HSE06 ΔSCF on r²SCAN+rVV10 geometries gives an N atom (bonded to 2 C and Hf) of intact adsorbed HfCp(NMe2)3 on dried amorphous SiO2, with strained, exposed Si and 1.4 free OH per nm² (coverage 0.69 per nm²) (remark: its lab check passed, but had no case like this; one small patch, and a learned potential made the glass; the surface is metastable, as it has a lower form; partly dissociated, with a bond stretched by over 18%) a N 1s binding energy (referenced to the vacuum level of the adsorbate-free surface, calibrated to one measured line) of 404.33 eV. r²SCAN ΔSCF on r²SCAN+rVV10 geometries gives an N atom (in C4H13HfN2; bonded to 2 C and Hf) of the adsorbed product of the step O-Hf(NMe2)3* → O-HfH(NMe2)2* + MeN=CH2 (earlier: Hf(NMe2)4 binds at O-H and loses NMe2 as HNMe2) on OH-terminated m-HfO2(-111) (terminal OH: 2.3 nm⁻², bridging OH: 2.3 nm⁻²) (θ = 0.76 nm⁻²) (remark: its lab check passed, but had no case like this; the product may have lower forms) a N 1s binding energy (referenced to the vacuum level of the adsorbate-free surface, calibrated to one measured line) of 402.68 eV. r²SCAN ΔSCF on r²SCAN+rVV10 geometries gives an N atom (bonded to H and 2 C, and to Si of the surface) of intact adsorbed HNMe2 on bare NiSi (010) substrate (Pnma axes, b < a, c) (θ = 0.89 nm⁻²) (remark: its lab check passed, but had no case like this; the thin slab distorts; the surface is metastable, as it has a lower form) a N 1s BE (vs. E_F, one-point calibration to experiment) of 401.04 eV. r²SCAN ΔSCF on r²SCAN+rVV10 geometries predicts that an N atom (in C5H16NSi, which has no bond to the surface; bonded to H, 2 C and Si; donating an H bond to O) of reacted SiMe3(NMe2) (turned into C5H16NSi (with H from the slab, with no bond to the surface)) on hydroxylated anatase TiO2(001) surface (4.7 terminal OH/nm²) (θ = 0.78 nm⁻²) (remark: its lab check passed, but had no case like this; the real surface's full reconstruction is left out; other products may be lower) has a N 1s binding energy (referenced to the vacuum level of the adsorbate-free surface, calibrated to one measured line) of 406.60 eV. PBEsol ΔSCF on r²SCAN+rVV10 geometries gives an N atom (bonded to 2 C and Hf) of intact adsorbed Hf(NMe2)4 on bare CoSi2(111) slab whose topmost trilayer is Si–Co–Si (θ = 0.91 nm⁻²) (remark: its lab check passed, but had no case like this; the hole is probably overscreened in this small cell) a N 1s BE (vs. E_F, one-point calibration to experiment) of 398.36 eV. r²SCAN ΔSCF on r²SCAN+rVV10 geometries predicts that an N atom (in C6H18N3Sn; bonded to 2 C and Sn, and to Ir of the surface; one of 2 alike) of reacted Sn(NMe2)4 (split into C6H18N3Sn (on Ir) and C2H6N (on Ir)) on clean Ir(111) surface (θ = 0.98 nm⁻²) (remark: its lab check passed, but had no case like this; other products may be lower) has a N 1s BE (vs. E_F, one-point calibration to experiment) of 398.54 eV. HSE06 ΔSCF on r²SCAN+rVV10 geometries predicts that an N atom (in C9H24HfN3; bonded to 2 C and Hf, and to Si of the surface) of the adsorbed product of the step Hf(NEtMe)4 → Hf(NEtMe)3* + NEtMe* on bare Si(100), with buckled dimers (p(2×2)) (coverage 0.85 per nm²) (remark: its lab check passed, but had no case like this; the product may have lower forms) has a N 1s binding energy (referenced to the vacuum level of the adsorbate-free surface, calibrated to one measured line) of 404.48 eV. HSE06 ΔSCF on r²SCAN+rVV10 geometries gives an N atom (in C4H14N3Ti; bonded to 2 C and Ti; accepting an H bond from N; one of 2 alike) of the adsorbed product of the step N-Ti(NMe2)3* + NH3 → N-Ti(NH2)(NMe2)2* + HNMe2 (earlier: Ti(NMe2)4 binds at N-H and loses NMe2 as HNMe2) on β-Si3N4(0001) (6.0 NH2/nm², 6.0 NH/nm²) (θ = 0.67 nm⁻²) (remark: its lab check passed, but had no case like this; the product may have lower forms) a N 1s binding energy (referenced to the vacuum level of the adsorbate-free surface, calibrated to one measured line) of 402.07 eV and a N 1s CLS relative to the substrate component of 1.63 eV. r²SCAN ΔSCF on r²SCAN+rVV10 geometries predicts that an N atom (bonded to 3 C) of gaseous 2-dimethylaminoethanol (Hdmae) (isolated-molecule calculation) has a N 1s BE (vs. E_vac, one-point calibration to experiment) of 405.00 eV, a N 1s chemical shift referenced to the nitrogen atom bonded to 3 H in the free NH3 molecule of -0.52 eV, an initial-state term of ΔE_B(N 1s) relative to N attached to 3 H in NH3 gas of 0.89 eV and a final-state contribution to the N 1s core-level shift relative to N bonded to 3 H in gas-phase NH3 of -1.41 eV. r²SCAN ΔSCF on r²SCAN+rVV10 geometries gives an N atom (in C2H6N; bonded to 2 C, and to 2 Ga of the surface) of the adsorbed product of the step SiMe3(NMe2) → SiMe3* + NMe2* on bare β-Ga2O3(010) (coverage 0.73 per nm²) (remark: its lab check passed, but had no case like this; the surface is metastable, as it has a lower form; the product may have lower forms) a N 1s binding energy (referenced to the vacuum level of the adsorbate-free surface, calibrated to one measured line) of 404.90 eV. PBEsol ΔSCF on r²SCAN+rVV10 geometries gives the (111) surface of TiN with a full oxygen overlayer where the next nitrogen layer would lie and hydrogen on every third oxygen atom (remark: its lab check passed, but had no case like this; an idealized termination) a bulk N 1s BE (interior line, vs. E_F, calibrated to one measured peak) of 397.43 eV. PBEsol ΔSCF on r²SCAN+rVV10 geometries predicts that an N atom (bonded to 2 H and C, and to Mo of the surface) of intact adsorbed aniline on clean Mo(110) surface (θ = 0.89 nm⁻²) (remark: its lab check passed, but had no case like this) has a N 1s BE (vs. E_F, one-point calibration to experiment) of 400.52 eV. r²SCAN ΔSCF on r²SCAN+rVV10 geometries gives an N atom (in C2H6N; bonded to 2 C, and to 2 Zr of the surface) of the adsorbed product of the step SiMe3(NMe2) → SiMe3* + NMe2* on bare monoclinic ZrO2(-111) (coverage 0.75 per nm²) (remark: its lab check passed, but had no case like this; the product may have lower forms) a N 1s binding energy (referenced to the vacuum level of the adsorbate-free surface, calibrated to one measured line) of 402.70 eV. PBEsol ΔSCF on HSE06 geometries gives an added N atom (bonded to 3 Si at 1.78 to 1.79 Å; 4.0 Å into the 4H-SiC from the interface at the Si face (0001) of 4H-SiC) at a C vacancy with 3 N in place of 3 Si beside it (charge +3; 3.7 Å into the 4H-SiC from the interface at the Si face (0001) of 4H-SiC) in a stack of 4H-SiC slab with SiO2-covered polar surfaces (remark: atoms' shifts narrowly missed their lab check; one small model of the interface; includes a wider rearrangement of the stack; atoms move off their sites) a N 1s BE (vs. 4H-SiC VBM, calibrated to one measured line) of 397.46 eV. r²SCAN ΔSCF on r²SCAN+rVV10 geometries predicts that a surface N atom (bonded to 4 Al; 2.5 Å below the surface's top heavy atom; one of 6 alike) of AlN(10-10), with one F on each top Al and one H on each top N (remark: its lab check passed, but had no case like this) has a N 1s BE (vs. E_vac, one-point calibration to experiment) of 403.55 eV, a N 1s CLS relative to the substrate component of 0.11 eV, an initial-state N 1s chemical shift referenced to the substrate signal of -0.12 eV and a final-state (screening) contribution to the N 1s binding energy shift from the substrate line of 0.23 eV. r²SCAN ΔSCF predicts that an N atom (bonded to 1 N at 1.38 Å and 3 Ti at 2.10 to 2.25 Å; bonded to the added N; in the electrode's outer plane) at interstitial N (1.2 Å outside the electrode's outer plane) in a stack of amorphous HfO2 between TiN(001) electrodes with 5.2 more O per nm² (remark: atoms' shifts narrowly missed their lab check; one small model of the interface; the stack has a lower, rebuilt form; includes a wider rearrangement of the stack) has a N 1s BE (vs. E_F, calibrated to one measured line) of 397.82 eV and a shift in the nitrogen 1s binding energy from its average in the interior of the electrode in the structure without the defect of 0.53 eV. HSE06 ΔSCF on r²SCAN+rVV10 geometries gives an N atom (bonded to 2 C and Zr, and to Zn of the surface) of intact adsorbed ZrCp(NMe2)3 on bare a-InGaZnO4 surface (θ = 0.86 nm⁻²) (remark: its lab check passed, but had no case like this; one small patch, and a learned potential made the glass; at best metastable, as a reacted form is lower) a N 1s binding energy (referenced to the vacuum level of the adsorbate-free surface, calibrated to one measured line) of 404.30 eV. PBEsol ΔSCF on r²SCAN+rVV10 geometries predicts that an N atom (bonded to 2 C and Sn; one of 2 alike) of intact adsorbed Sn(NMe2)4 on 0.25 ML O(hcp)/Ru(0001)-(2×2) (θ = 0.99 nm⁻²) (remark: its lab check passed, but had no case like this; at best metastable, as a reacted form is lower; a bond of the surface opens) has a N 1s BE (vs. E_F, one-point calibration to experiment) of 397.30 eV. LAK ΔSCF on r²SCAN geometries gives an N atom (bonded to 5 Ta at 2.14 to 2.30 Å; in the electrode's outer plane) in a stack of TaN(001)/a-SiO2/TaN(001) stack with 4.0 extra O atoms per nm² (remark: atoms' shifts narrowly missed their lab check; one small model of the interface) a N 1s BE (vs. E_F, calibrated to one measured line) of 397.37 eV and a relative N 1s binding energy (mean line inside the electrode set to zero) of -0.62 eV. r²SCAN ΔSCF on r²SCAN+rVV10 geometries gives a surface N atom (bonded to H and Ga, and to Hf of the adsorbate; accepting an H bond from N, donating an H bond to N; level with the adsorbate-free surface's top heavy atom) beside the adsorbed product of the step N-H* + HfCl4 → N-HfCl3* + HCl on GaN(10-10) with one NH2 on each surface Ga atom and one H on each surface N atom (θ = 1.01 nm⁻²) (remark: its lab check passed, but had no case like this; the product may have lower forms) a N 1s binding energy (referenced to the vacuum level of the adsorbate-free surface, calibrated to one measured line) of 400.85 eV, a N 1s CLS relative to the substrate component of -0.22 eV, an initial-state N 1s chemical shift referenced to the substrate signal of -0.85 eV and a final-state (screening) contribution to the N 1s binding energy shift from the substrate line of 0.63 eV. PBEsol ΔSCF on r²SCAN+rVV10 geometries gives an N atom (bonded to 2 C and Si) of gaseous trimethyl(pyrrolidino)silane (SiMe3(NC4H8)) (isolated-molecule calculation) a N 1s BE (vs. E_vac, one-point calibration to experiment) of 403.50 eV and a N 1s chemical shift referenced to the nitrogen atom bonded to 3 H in the free NH3 molecule of -2.02 eV. r²SCAN ΔSCF gives an N atom (bonded to 5 Ti at 2.08 to 2.14 Å; in the electrode's outer plane against the amorphous SiO2) in a stack of a-HfO2/a-SiO2 capacitor with TiN(001) top and bottom electrodes and an extra 1.7 O atoms per nm² (remark: atoms' shifts narrowly missed their lab check; one small model of the interface) a N 1s BE (vs. E_F, calibrated to one measured line) of 396.56 eV and a relative N 1s binding energy (mean line inside the electrode set to zero) of -0.61 eV. r²SCAN ΔSCF on r²SCAN+rVV10 geometries gives an N atom (in C6H18HfN3; bonded to 2 C and Hf; one of 2 alike) of the adsorbed product of the step Hf(NMe2)4 → Hf(NMe2)3* + NMe2* on bare, unpassivated (110) InP (θ = 0.68 nm⁻²) (remark: its lab check passed, but had no case like this; the product may have lower forms) a N 1s binding energy (referenced to the vacuum level of the adsorbate-free surface, calibrated to one measured line) of 403.24 eV. RPBE ΔSCF on r²SCAN+rVV10 geometries gives an N atom (bonded to 2 C; accepting an H bond from N) of gaseous N,N'-dimethyl-2,4-pentanediimine (enamine) (Hnacnac) (isolated molecule) a N 1s BE (vs. E_vac, one-point calibration to experiment) of 402.68 eV and a N 1s chemical shift referenced to the nitrogen atom bonded to 3 H in the free NH3 molecule of -2.84 eV.